| Compound | Symmetry | Theory | Remark | Result |
|---|---|---|---|---|
| Ta2HfMoP4 | P3m1 | DFT-r2SCAN | - | density ρ 9.895 g/cm^3; average nearest-neighbor distance 2.512 Å; cell length a 3.323 Å; lattice parameter c 13.34 Å; mean distance d_avg of the 6 nearest atoms from the Hf site 2.643 Å |
| LaPd4Zn2 | I4/mmm | DFT-PBEsol | without LO-TO splitting | maximum zone-center phonon frequency (no LO-TO splitting) 210 cm-1 |